Computed values

H at an interstitial site in amorphous In-Ga-Mg oxide (In:Ga:Mg = 1:1:1 at. ratio), 154-atom sample no. 1
functional: HSE06 (relaxed in HSE06)
remark: a learned potential made the glass; the activation energy is too high, to judge by measurements on In-Ga-Zn oxides; corrected for the glass's own relaxation
Em (long-range, from the deepest site), q = +1: 1.56 eV

Mg1 O1, Al-Ga pair (Al_Mg–Ga_Mg), charge 0, atom: Ga with 6 O at 2.28 to 2.34 Å and 5 Mg at 2.93 to 2.95 Å, part of the defect
functional: HSE06 ΔSCF on r2SCAN geometries
remark: such values missed their lab check, which had only other elements
Ga 2p core-level shift with respect to Ga_Mg in the +1 charge state: -2.39 eV

protolytic elimination of CH₄ from Ta(CH₃)₃Cl₂ + CH₃CH₂OH to form Ta(CH₃CH₂O)(CH₃)₂Cl₂ in the gas phase
functional: transition-state theory with Eckart tunneling on ωB97M-V//ωB97X-D3(BJ)
remark: this method missed its lab check on rates
log10 P_rxn (per collision, T = 100 °C, high-pressure limit): -10.1
log10 P_rxn (per collision, T = 200 °C, high-pressure limit): -9.3
log10 P_rxn (per collision, T = 300 °C, high-pressure limit): -8.8
log10 P_rxn (per collision, T = 400 °C, high-pressure limit): -8.4

initially bare anatase TiO2(001), after adsorbing 7.0 HF per nm², 1.28 nm² cell
functional: r2SCAN+rVV10
remark: a rebuilt layer, which a real surface needn't reach; from a provisional projection; the starting surface has a lower form
mean ICOHP for H-O pairs where the added H binds to 1 O: -9.22 eV
mean ICOBI per H–O bond, added H with 1 O neighbors: 0.76

In-Ga-O in the amorphous phase (In:Ga at. ratio 1:2), O atom (bonded to 2 In and 2 Ga; 3.98 Å from the defect) at interstitial H (charge -1; as H on metal; nearest metals Ga at 1.5 Å, Ga at 2.8 Å, Ga at 3.0 Å, Ga at 3.3 Å and In at 3.4 Å)
functional: LAK on r2SCAN geometries
remark: such values missed their lab check; a learned potential made the glass; usually not the lowest form at this charge; the sign means little, as η is near 1
¹⁷O QCC (C_Q): -3.75 MHz

m-HfO₂, W-vacancy pair (W_Hf–V_Hf), net spin 0 μB at charge 0 and 1 μB at charge -1
functional: DFT-HSE06
remark: one charge is never the lowest (negative U); such energies were too low in their lab check
Eem^vert (e⁻ capture, initial q = 0): 1.09 eV

As1 Ga1, Pd substitutional on Ga (Pd_Ga), charge 0, spin 3/2, about Td symmetry, nucleus: Ga with 4 As at 2.45 Å, 8.01 Å from the atom with the most spin, mean of 12 alike
functional: DFT-HSE06
remark: the ground state is unsure; the isotropic part lacks core polarization
isotropic hyperfine parameter a(⁶⁹Ga): 4.57 MHz
⁶⁹Ga anisotropic hyperfine parameter b (A∥ = a + 2b): 0.65 MHz

a-HfO₂/a-InGaZnO₄ stack, O atom (bonded to 3 Hf at 2.00 to 2.28 Å; 2.4 Å from the defect's centre; 4.5 Å into the amorphous HfO2 from the interface) at an O vacancy (charge +2; 3.7 Å into the amorphous HfO2 from the interface) in a stack
functional: PBEsol ΔSCF on HSE06 geometries
remark: atoms' shifts narrowly missed their lab check; one small model of the interface; includes a wider rearrangement of the stack
core-level shift (CLS) of O 1s from its mean binding energy inside the pristine (defect-free) amorphous HfO₂: 0.75 eV
initial-state part of ΔEB(O 1s) w.r.t. the mean EB of interior sites in amorphous HfO₂ with the defect absent: 0.78 eV
final-state shift ΔEFS(O 1s) vs. the mean line inside a-HfO₂ without the defect: -0.03 eV

In-Zn-O in the amorphous phase (In:Zn at. ratio 5:1), O atom (bonded to 3 In and 1 Zn; 2.98 Å from the defect) at an O vacancy holding two H (charge 0; as two H on metals; the missing O was bonded to 3 In; nearest metals In at 2.0 Å, In at 2.1 Å, In at 2.2 Å, In at 3.3 Å and Zn at 3.3 Å)
functional: LAK on r2SCAN geometries
remark: such values missed their lab check; a learned potential made the glass
¹⁷O QCC (C_Q): -2.09 MHz

monoclinic ZrO2 (P21/c), Hf on Zr's site next to Y on Zr's site, charge -1, atom: Hf with 7 O at 2.06 to 2.23 Å, part of the defect
functional: DFT-r2SCAN
ground-state partial charge on hafnium from Bader analysis: 2.65 e

orthorhombic (Pca2_1) Hf₀.₅Zr₀.₅O₂(001) ferroelectric capacitor with Mo(110) electrodes at zero bias, 8 cation planes thick, ordered alloy, bcc Mo strained to fit the film, abrupt single-domain model, polarization counted from cubic fluorite, with V in place of all the outermost cations and 1/2 O added for each outermost cation at its top interface, polarized toward the top interface
functional: PBEsol on r2SCAN+rVV10 geometries
remark: the same calculation in HSE06 missed its lab check; sensitive to spin
electron SBH at the interface on the tail side of the polarization vector: 1.42 eV
Φn (P pointing toward the interface): 1.99 eV
hole injection barrier at the electrode from which the polarization points away: 2.64 eV
depth of the valence-band maximum below the electrode Fermi level (P toward the interface): 2.06 eV

amorphous multicomponent oxide with In, Ga and Zn cations in a mole ratio of 1:3:6, O atom (bonded to 1 Ga and 3 Zn; 2.70 Å from the defect) at an O vacancy holding one H (charge +1; as H on metal; the missing O was bonded to 1 Ga and 3 Zn; nearest metals Ga at 1.7 Å, Zn at 2.0 Å, Zn at 2.1 Å, Zn at 2.6 Å and Zn at 3.4 Å)
functional: LAK on r2SCAN geometries
remark: such values missed their lab check; a learned potential made the glass; the sign means little, as η is near 1
¹⁷O QCC (C_Q): -2.19 MHz

twin boundary on the (44-83) plane of WC-type TaN
functional: LDA + Landauer transport
remark: the same calculation in r2SCAN missed its lab check on pure metals' clean boundaries; a lower structure may exist; sensitive to the cell, as the crystal has few channels; its magnetic state is unsure
specific resistance: 37.9 fΩ m²
mean probability of electron backscattering at the interface: 63.3 %
Landauer–Büttiker conductance per unit area: 0.01668 ×10¹⁵ S/m²

rutile GeO₂, Ir substitutional on Ge (Ir_Ge), in its lowest form at each charge
functional: DFT-r2SCAN
remark: not checked against measurements
lowest diagonal component of the elastic dipole tensor in its principal axes, for charge state -1 and a Fermi level at the valence band edge (positive if it swells the crystal): 6.7 eV
elastic dipole P_mid (intermediate eigenvalue, positive for outward expansion of the crystal), charge -1, EF = VBM: 11.9 eV
maximum eigenvalue of the elastic dipole tensor Pij for q = -1 and EF = E_VBM (positive = expansive): 16.7 eV

the reaction SiFI2* → SiI2* + F* on Co/Si-terminated CoSi2(110)
functional: rev-vdW-DF2
TS F···Si distance (bond cleavage): 2.16 Å
TS imaginary mode frequency with a frozen slab (absolute value): 149 cm⁻¹
net charge on the adsorbate at the saddle point (Bader partitioning): -0.51 e
ZPE(TS) − ZPE(reactant state): -0.02 eV

the aqueous equilibrium [Ir(H2O)6]³⁺ + C6H4N3⁻ ⇌ [Ir(C6H5N3)(OH)(H2O)4]²⁺ + H2O, ligand, in any protonation state: benzotriazole
functional: PBE0-D3(BJ)/SMD//B3LYP-D4 with no outer waters
remark: the same calculation in ωB97M-V/SMD missed its lab check; the method's mean absolute error on like measurements is 10.0 log units
log K for binding at 25 °C: 26.5

Ge, Bi-Bi pair (Bi_Ge–Bi_Ge), at the measured lattice, charge 0, atom: Ge with 3 Ge at 2.42 to 2.48 Å and 1 Bi at 2.66 Å, 2.7 Å from the defect
functional: PBEsol ΔSCF on r2SCAN geometries
remark: such values missed their lab check; one k-point can split like atoms by about 0.3 eV
Ge 2p core-level shift (CLS) referenced to the ideal bulk crystal: -0.17 eV

amorphous multicomponent oxide with In, Ga and Zn cations in a mole ratio of 1:4:1, O atom (bonded to 1 In, 1 Ga and 1 Zn at 1.90 to 2.10 Å), defect-free, quenched sample 8
functional: HSE06 on r2SCAN geometries
remark: such values missed their lab check; a learned potential made the glass
¹⁷O QCC (C_Q): 5.45 MHz

Mo (Im-3m, No. 229), Ni substituting for Mo at a ⟨100⟩ edge dislocation, Burgers vector ⟨100⟩, line along ⟨011⟩, glide plane (011), one defect per 8.9 Å of line
functional: r2SCAN on PBEsol geometries
remark: this method missed its lab check in other metals
defect–dislocation binding energy, positive for attraction: 2.11 eV

bixbyite In₂O₃, Ti-Zn pair (Ti_In–Zn_In), charge +1, spin 1/2, on the In site with 6 O at a mean 2.19 Å and the In site with 6 O at a mean 2.19 Å, about C1 symmetry, nucleus: Ti with 6 O at 1.88 to 2.16 Å, part of the defect, 5.7 Å from the atom with the most spin
functional: DFT-HSE06
remark: not checked against measurements; a lower, rearranged state exists
quadrupole coupling constant eQV_zz/h for titanium-47: -23.4 MHz
EFG asymmetry parameter η: 0.43

alpha-quartz SiO2 (P3221), C on O's site next to interstitial Li, net spin 2 μB at charge +1 and 1 μB at charge 0, in a metastable form at charge +1
functional: DFT-HSE06
remark: a lower electronic state was found; the pair isn't bound at some charges; such values missed their lab check
E_rel (q = +1, from the q = 0 geometry): 1.31 eV
HR factor, q = +1, starting at the q = 0 geometry: 24
ħΩ (charge +1, +1/0 configuration coordinate): 46 meV
E_rel (q = 0, from the q = +1 geometry): 1.50 eV
HR factor, q = 0, starting at the q = +1 geometry: 25
ħΩ (charge 0, +1/0 configuration coordinate): 53 meV

Ga-Zn-O in the amorphous phase (Ga:Zn at. ratio 5:1), Ga atom (bonded to 4 O; 3.20 Å from the defect) at interstitial H (charge -1; as a hydroxyl; nearest metals Ga at 2.4 Å, Ga at 2.5 Å, Ga at 2.6 Å, Ga at 3.1 Å and Ga at 3.2 Å)
functional: DFT-r2SCAN
remark: such values missed their lab check; a learned potential made the glass; metals trap two of the electrons; includes a lasting rearrangement of the glass
⁷¹Ga quadrupolar coupling constant C_Q: -22.7 MHz
EFG asymmetry parameter η: 0.41

the reactant complex of the gas-phase insertion ScCp2Cl + SiCl2 → Sc(SiCl3)Cp2, singlet
functional: PBE0-D3(BJ)//ωB97X-D3(BJ)
remark: not checked against measurements
enthalpy change from the free reactants at 298 K: -120.9 kJ/mol

Ca1 F2 (Fm-3m, No. 225), migration of the Au interstitial, path: the lowest for long-range travel, charge +1
functional: DFT-PBEsol
remark: not checked against measurements
migration energy: 0.86 eV
pressure derivative of the migration barrier, dE_m/dP: 9.3 Å³
dE_m/dε for in-plane biaxial strain, (001) plane (ε > 0 in tension, min. over orientations): -96 meV/%
strain derivative of the migration barrier for biaxial strain in the (001) plane (tensile positive), maximum over orientations: -24 meV/%
lower limit over orientations of the slope of hopping barrier versus tensile strain, uniaxial loading along [110]: -83 meV/%
(∂Em/∂ε)_max over orientations, uniaxial stress along [110], tension positive: 71 meV/%

wurtzite AlN (P63mc), Na on Al's site, charge 0, spin 1, about Cs symmetry, nucleus: Al with 4 N at 1.87 to 1.89 Å, 1.89 Å from the atom with the most spin, mean of 2 alike
functional: DD-PBE0 on HSE06 geometries
²⁷Al nuclear quadrupole coupling constant (NQCC): 4.32 MHz
atomic spin population (Voronoi partitioning): -0.003 electrons

Mo vacancy (V_Mo) close to the interface between amorphous HfO₂ and the underlying monolayer MoS₂, 3.1 Å into the monolayer MoS2 from interface 2, at a site bonded to 6 S
functional: HSE06+D3(BJ)
remark: one site in one model; the carrier is trapped on other atoms nearby; not converged with the cell's size; a broken-symmetry spin state; this method missed its lab check
vertical charge transition level (+2 → +1, at the charge-+2 geometry) above the valence band edge of monolayer MoS₂: 0.98 eV
structural relaxation energy after vertical charging, q = +2 to q = +1: 0.16 eV
vertical charge transition level (+1 → +2, at the charge-+1 geometry) above the valence band edge of monolayer MoS₂: 0.62 eV
structural relaxation energy after vertical charging, q = +1 to q = +2: 0.19 eV
configuration coordinate displacement ΔQ for the +2/+1 transition: 2.5 amu^½ Å

fluorinated silica glass (SiOF) at 7 at.% F (simulated as Si₃₆F₈O₆₈), reaction Si-F + H2S → Si-SH + HF of one molecule with one Si-F bond, at one 1.58 Å bond picked as typical, with the attacked Si bonded to F at 1.58, O at 1.60, O at 1.60 and O at 1.62 Å, and the leaving F to 1 Si, with the molecule beside it, before it reacts
functional: r2SCAN+rVV10
remark: the glass is a bond-switching model
Bader charge on Si at the site of attack: 3.28 e
Bader charge on the leaving F atom: -0.84 e
q_Bader(S of the molecule): 0.06 e
transferred-H Bader charge: -0.02 e

SiHCl₃* dissociating to SiCl₃* + H* on Ni/Si-terminated NiSi(111) at 1.9 acac/nm², 1.54 nm² cell, acac: acetylacetonate
functional: rev-vdW-DF2
remark: this method missed its lab check on clean surfaces' barriers; the clean surface's cell may differ in width
transition-state destabilisation relative to the clean surface, both energies referenced to the gas (positive = less stable): 0.05 eV

h-BN (P6₃/mmc, No. 194), B-Be pair (B_N–Be_B), at the measured lattice, charge +3, atom: Be with 3 N at 1.73 to 1.78 Å and 1 B at 2.00 Å, part of the defect
functional: HSE06 ΔSCF on r2SCAN geometries
remark: such values missed their lab check, which had only other elements
Be 1s core-level shift with respect to Be_B in the -1 charge state: 8.17 eV

adsorbate-free β-Ga₂O₃(010), etch step CHF3(g) → CF2 (near the surface, with no covalent bond to it) + F (on 2 Ga) + H (on 1 O) (CHF3 breaking its C-F bond), 1.37 nm² cell
functional: transition-state theory on HSE06-D3(BJ)//r2SCAN+rVV10
remark: not checked against measurements; other bonds change too; the surface is metastable, as it has a lower form
decadic logarithm of the barrier-crossing frequency per vacant site in s⁻¹ from the gas at 1 Torr and 25 °C: -3.0
decadic logarithm of the barrier-crossing frequency per vacant site in s⁻¹ from the gas at 1 Torr and 250 °C: -1.0
decadic logarithm of the barrier-crossing frequency per vacant site in s⁻¹ from the gas at 1 Torr and 600 °C: 0.3
log₁₀[k(25 °C)/s⁻¹] for reaction from the adsorbed complex: -0.4
log₁₀[k(250 °C)/s⁻¹] for reaction from the adsorbed complex: 5.2
log₁₀[k(600 °C)/s⁻¹] for reaction from the adsorbed complex: 8.2

CuI* → Cu* + I*, θ-CuAl₂(001), Al-terminated, 6.2 C₂H₅·nm⁻² pre-adsorbed, 1.46 nm² cell
functional: rev-vdW-DF2
remark: this method missed its lab check on clean surfaces' barriers; the layer has a lower arrangement that the search missed; the barrier may be too high, as the path starts above the reactants' lowest state; the saddle has no imaginary mode on a rigid slab; the surface itself rearranges
apparent activation barrier, referenced to the gas-phase reactant: -1.87 eV
transition-state destabilisation relative to the clean surface, both energies referenced to the gas (positive = less stable): 1.01 eV

Ga-Zn-O in the amorphous phase (Ga:Zn at. ratio 2:1), Ga atom (bonded to 4 O; 3.80 Å from the defect) at an O vacancy (charge 0; the missing O was bonded to 2 Ga and 1 Zn; nearest metals Ga at 1.4 Å, Ga at 1.7 Å, Zn at 2.1 Å, Ga at 3.5 Å and Ga at 3.8 Å)
functional: DFT-r2SCAN
remark: not checked against measurements; a learned potential made the glass; with the core hole its sign may differ
initial-state gallium 1s core-electron binding energy minus its mean value in the film without defects: -0.11 eV
initial-state gallium 1s core-electron binding energy minus that of the same atom without the defect: -0.08 eV